Computed values

Calculations on trigonal Ba3CeRe2N8 [P-3m1] with r²SCAN yield a ΔE(VB1–VB2) of 0.22 eV.
With r²SCAN, we obtain for Li2BiS3 [P-1] a ΔE(VB1–VB2) of 0.43 eV.
With r2SCAN+rVV10, we obtain for BaAl2S4 [P4/nbm] a ΔE(VB1–VB2) of 0.00 eV.
Calculations on Sc2Te3 [P-1] with r2SCAN+rVV10 yield a ΔE(VB1–VB2) of 0.00 eV.
Calculations on rhombohedral Cs2Si(OH)6 [R-3] with r²SCAN yield a ΔE(VB1–VB2) of 0.00 eV.
Calculations on tetragonal Cu2GaAlSe4 [I-42m] with r²SCAN yield a ΔE(VB1–VB2) of 0.00 eV.
Calculations on zircon (ZrSiO4) with r²SCAN yield a ΔE(VB1–VB2) of 0.16 eV.
Calculations on orthorhombic Sr2GaAsSe5 [Cmc2_1] with r2SCAN+rVV10 yield a ΔE(VB1–VB2) of 0.49 eV.
With r2SCAN+rVV10, we obtain for monoclinic Tl5ICl4 [C2/m] a ΔE(VB1–VB2) of 0.49 eV.
With r²SCAN, we obtain for NaGe(CO3)(PO4) [P21/m] a ΔE(VB1–VB2) of 0.00 eV.
With r2SCAN+rVV10, we obtain for rhombohedral CsLiPb2Br6 [R3] a ΔE(VB1–VB2) of 0.88 eV.
Calculations on MgHgTe2 [I-42d] with r2SCAN+rVV10 yield a ΔE(VB1–VB2) of 0.00 eV.